Compound  Symmetry  Functional  net magnetic moment μ [Bohr magnetons per atom]
Zr3O  No. 36  r²SCAN  0.00